formula  symmetry  system  method  remark  mean electron mass [electron masses]
Ca4As2HBr  R-3m  -  r2SCAN  -  0.62
tetragonal MgSc2SiN4  #121  -  TASK  -  0.85
monoclinic Al8PAs3Sb4  #5  -1.5% uniaxial deformation along [010]  PBEsol  -  0.33
hexagonal ScAgO2  #194  in the LuAgO2 lattice  PBEsol  -  0.58
LiSn2Cl5  P1  +3% biaxial strain in the (001) plane  r2SCAN  -  1.14
tetragonal SrCdCr2O8  #119  -  PBEsol  doubtful  4.26
Mg2Al2Se5  P-3m1  +4.5% shear strain between [1-100] and [0001]  r2SCAN  -  0.21
monoclinic C6H4Br2S  #14  1 GPa  SG4  doubtful  6.13
triclinic C7H5Br2NO2  #2  under uniaxial strain of -3% in the [001] direction, other dimensions fixed  r²SCAN+D3(BJ)  doubtful  5.17
orthorhombic Ag2SiS2Se  #44  -  r2SCAN  -  0.18
Rb2TeCl4Br2  I4/mmm  -  GLLB-SC  -  0.68
monoclinic Ga2Al3BAs6  #8  biaxial ε_∥ = -1.2%, (010) plane  r2SCAN  -  0.23